Computed values

Zn2SnS4 (I-4), on the lattice of Zn2SnSe4 / N12 / mean electronic relative permittivity: 5.541 / long-wavelength refractive index (mean over directions): 2.354